- Al2AsP (space group P-4m2), elements: As and P: HSE06 energy cost of the most favourable interchange of one arsenic atom and one phosphorus atom -0.03 eV